Compound, Space group, System, Functional, Remark, Result
a-GaZnO (Ga:Zn = 2:1), -, "Ga atom (bonded to 4 O; 2.51 Å from the defect) at interstitial H (charge +1; as a hydroxyl; nearest metals Ga at 2.5 Å, Zn at 2.6 Å, Ga at 3.2 Å, Zn at 3.3 Å and Ga at 3.3 Å)", HSE06 on r2SCAN geometries, such values missed their lab check; a learned potential made the glass; includes a lasting rearrangement of the glass, ⁷¹Ga C_Q -14.3 MHz
GaAs, F-43m, "ordered alloy with Sb on 1 of 8 As sites, neutral Ga8As7Sb cell of symmetry F-43m, in tension along [111], other stresses relaxed", HSE06 on r2SCAN geometries, "not checked against measurements; a rough estimate, from a coarse k-mesh; earlier instabilities weren't tested", estimated ideal tensile strength σ_ideal at the r2SCAN peak-stress strain 12.2 GPa
bare Co(0001), -, "reaction W(CO)6 → W(CO)5* + CO* (dissociative adsorption), 0.84 nm² cell", r2SCAN+rVV10, -, "R(W-C) in the transition-state geometry, bond broken 2.07 angstrom; lower bound on ν‡ (imaginary mode, absolute value) 50 cm^-1"
reaction Al(dmap)I* → AlI* + dmap* on Al/Cu-terminated η2-CuAl(001) (axes b < c < a), -, dmap: 1-dimethylamino-2-propoxide, RPBE//rev-vdW-DF2, DFT didn't follow the whole path, transition-state energy relative to the adsorbed reactant 1.04 eV
C substituting for O near the a-SiO2/a-InGaZnO4 interface, -, 5.4 Å into the amorphous InGaZnO4 from interface 1, TASK, one site in one model; shallow levels aren't counted; includes a wider rearrangement of the stack; a lower state of another sort isn't counted; its depth differs with its charge, energetically favored charge state with the Fermi level at the top of the valence band of amorphous InGaZnO4 6 e; q at EF = E_CBM of amorphous InGaZnO4 2 e
(2×1) Ge(100) with one chlorine atom chemisorbed on each atom of the surface dimers, -, "etch step (*Ge)2(*GeCl)GeCl + H2O(g) → (*Ge)2GeCl(OH) + *GeHCl (H2O breaking the Ge-Ge dimer bond), 1.28 nm² cell", HSE06-D3(BJ)//r2SCAN+rVV10 with a ωB97M-V cluster correction, r2SCAN+rVV10 missed its lab check on barriers, Ea (from the adsorbed state) 1.54 eV; ΔE‡_overall (maximum of Ej − Ei with state j after state i) 1.54 eV
β-Ga2O3, C2/m, "Li on Ga's site next to Zr on Ga's site, charge 0, spin 1/2, on the Ga site with 4 O at a mean 1.84 Å and the Ga site with 6 O at a mean 2.00 Å, about C1 symmetry", DD-PBE0 on HSE06 geometries, -, net spin magnetization summed over all Ga sites -0.02 electrons; net spin magnetization summed over all Li sites 0.00 electrons; net spin magnetization summed over all O sites 1.02 electrons; net spin magnetization summed over all Zr sites 0.00 electrons
the reaction Al(C2H5)2(acac)* → Al(C2H5)(acac)* + C2H5* on Al-terminated NiAl(100), -, acac: acetylacetonate, RPBE//rev-vdW-DF2, -, transition-state energy relative to the adsorbed reactant 0.43 eV; TS energy vs. gas-phase reactant -0.69 eV
Al4Sb3As, P-43m, "interstitial Cr, an ordered alloy", DD-RSH-CAM, a lower state may be missing; a charge may not be stable; this method missed its lab check on levels, free-to-bound emission linewidth at 300 K (electron capture in charge state +2) 0.19 eV
a-SiO2 surface at a coverage of 4.1 F nm⁻², -, "etch step (*O)SiF3 + FNO(g) → *ONO + SiF4(g) (FNO breaking the last Si-O back bond; once the site has reacted with 2 HF), at the Si that starts bonded to F at 1.56, F at 1.57, F at 1.57 and O at 1.60 Å, whose 1.60 Å bond breaks, 1.45 nm² cell", r2SCAN+rVV10, "one patch of a glass that a learned potential made; one site of one small amorphous model; the surface is metastable, as it has a lower form", "outward surface dipole change per cell from before to after the step, with any gas-phase product removed 0.27 e Å"
non-crystalline In–Ga–Zn oxide with [In]:[Ga]:[Zn] = 2:1:3, -, "O atom (bonded to 2 In, 1 Ga and 1 Zn; 3.16 Å from the defect) at an O vacancy (charge +2; the missing O was bonded to 3 In and 1 Zn; nearest metals In at 2.1 Å, In at 2.4 Å, In at 2.7 Å, Zn at 2.8 Å and Zn at 3.4 Å)", HSE06 on r2SCAN geometries, such values missed their lab check; a learned potential made the glass; includes a lasting rearrangement of the glass, C_Q(¹⁷O) 1.81 MHz
diamond cubic Si, Fd-3m, "Sn on Si's site next to interstitial Cu, charge 0, spin 1/2, about C2v symmetry, nucleus: Si with 4 Si at 2.36 to 2.38 Å and 1 Cu at 2.77 Å, 2.77 Å from the atom with the most spin", PBEsol on HSE06 geometries, probably depends on the cell's size; the isotropic part lacks core polarization, ²⁹Si isotropic hyperfine coupling constant -26.8 MHz; ²⁹Si dipolar hyperfine coupling T (A∥ = a_iso + 2T) -0.10 MHz
Si (Fd-3m) with Ti on 1.56% of the Si sites (7.7×10²⁰ cm⁻³), -, "periodic array of neutral dopants, at the undoped r2SCAN lattice, no spin-orbit coupling", LAK on r2SCAN geometries, not checked against measurements, "VBM shift upon doping, with host-core alignment -0.091 eV; retained spectral weight at the valence band maximum (VBM) 91 %; proportion of the VBM wavefunction residing on Ti 13 %; CBM shift upon doping, with host-core alignment -0.157 eV; unfolded spectral weight of the conduction band minimum 53 %; projection of the CBM state onto Ti 56 %"
amorphous In-Zn oxide (In:Zn = 1:3), -, "O atom (bonded to 1 In and 3 Zn; 3.14 Å from the defect) at an O vacancy holding one H (charge -1; as H on metal; the missing O was bonded to 1 In and 3 Zn; nearest metals In at 1.7 Å, Zn at 1.9 Å, Zn at 2.0 Å, Zn at 2.2 Å and Zn at 3.1 Å)", LAK on r2SCAN geometries, "such values missed their lab check; a learned potential made the glass; it may ionize in a larger cell; metals trap two of the electrons, and in HSE06 such forms are almost never as stable as charge +1", C_Q(¹⁷O) -2.29 MHz
gas-phase adduct of Ti(OH)I3 with H2O preceding protonolysis to Ti(OH)2I2 and HI, -, singlet, PBE0-D3(BJ)//ωB97X-D3(BJ), not checked against measurements; a structure keeps a stray imaginary mode, enthalpy relative to the separated reactants at 298 K -37.1 kJ/mol
gas-phase ion-pair formation e⁻ + LaCl3(py) → LaCl2(py)⁺ (rearranged) + Cl⁻ + e⁻, -, py: pyridine, B2GP-PLYP-D3(BJ)//ωB97X-D3(BJ), not checked against measurements, 0 K thermochemical threshold energy 6.94 eV
InGaZnO4, -, "PKA on the O sublattice, layered, Ga/Zn-ordered structure, axes b < a < c, bonded to 1 Ga and 3 In, 182-atom cell at 0 K, kicked along [-0.93 1 -0.13], 51° from pointing at a bonded neighbour, on a line that passes 0.7 Å from the O atom 3.3 Å ahead, one trajectory after a recoil of 20.6 eV", r2SCAN molecular dynamics, "may be off, as a trajectory didn't conserve energy well", E_kin of the PKA at 28.31 fs 6.26 eV; E_kin of the PKA at 41.35 fs 2.66 eV; E_kin of the PKA at 62.16 fs 2.26 eV; E_kin of the PKA at 92.79 fs 0.76 eV; E_kin of the PKA at 140.37 fs 0.22 eV; E_kin of the PKA at 207.97 fs 0.06 eV
HfZrO4, #7, "defect pair of a substitutional tungsten impurity at the hafnium site and a missing zirconium atom (W_Hf–v_Zr), polar orthorhombic phase, Hf and Zr in alternate (001) planes, charge -3, spin 1/2, about C1 symmetry, nucleus: Zr with 7 O at 2.04 to 2.25 Å, 3.47 Å from the atom with the most spin", DD-PBE0 on HSE06 geometries, hardly checked against measurements for such a metal; the isotropic part is numerically unsure by about 3 MHz; the isotropic part lacks core polarization, isotropic hyperfine parameter a for zirconium-91 -13.8 MHz
hexagonal GaN, -, "defect pair of a substitutional lithium impurity at the gallium site and a substitutional scandium impurity at the gallium site (Li_Ga–Sc_Ga), charge -2, atom: Li with 4 N at 2.01 to 2.05 Å, part of the defect", HSE06 ΔSCF on r2SCAN geometries, "such values missed their lab check, which had only other elements", Li 1s XPS chemical shift vs. Li on the Ga site (q = -2) 0.07 eV
reaction Rh(cod)(Cp)* → Rh(Cp)* + cod* on Rh(111) precovered with 7.6 CO per nm², -, "1.57 nm² cell, cod: 1,5-cyclooctadiene", harmonic transition-state theory on optB88-vdW//rev-vdW-DF2, "the same calculation in rev-vdW-DF2 missed its lab check on clean surfaces' barriers; the barrier may be too high, as the path starts above the reactants' lowest state; DFT didn't follow the whole path; may be too fast, as any rise to the separated fragments isn't counted", decadic logarithm of the forward rate coefficient in s⁻¹ at 200 °C -8.6; decadic logarithm of the forward rate coefficient in s⁻¹ at 300 °C -4.8; decadic logarithm of the forward rate coefficient in s⁻¹ at 400 °C -2.2
HF2⁻-induced cleavage of the Si-C bond of SiF3-C6H5 in water (cluster model of an as-deposited or plasma-treated low-k film), -, "3 further explicit waters, etchant at 1 mol/L, associative path", ωB97M-V/C-PCM//B3LYP-D4, "this method missed its lab check; no saddle was found, so a constrained structure stands in for it", free energy of the Si–F bond-forming transition state TS1 relative to the isolated reactants at 25 °C 38.8 kJ/mol
Ga3AlP4, #215, "sodium interstitial defect (Na_i), an ordered alloy, in the growth that favours it most, with chemical potentials relative to the elements of -0.5 eV for Na", r2SCAN with HSE06 band edges, a lower state may be missing; not checked against measurements, formation energy in the +1 charge state with the Fermi level at the valence band maximum 0.55 eV; formation energy (EF = Eg/2) 1.70 eV
non-crystalline In–Ga–Zn oxide with [In]:[Ga]:[Zn] = 1:4:1, -, "O atom (bonded to 1 In, 2 Ga and 1 Zn; 2.65 Å from the defect) at interstitial H (charge -1; as a hydroxyl; nearest metals Ga at 2.5 Å, In at 2.7 Å, In at 2.8 Å, In at 3.2 Å and Ga at 3.2 Å)", HSE06 on r2SCAN geometries, "such values missed their lab check; a learned potential made the glass; metals trap two of the electrons, and in HSE06 such forms are almost never as stable as charge +1", C_Q(¹⁷O) -3.35 MHz
gas-phase ion-pair formation e⁻ + Ti(NMe2) → Ti⁻ + NMe2⁺ (rearranged) + e⁻, -, -, ωB97M-V//ωB97X-D3(BJ), not checked against measurements; a ground state's spin is unsure, 0 K thermochemical threshold energy 8.38 eV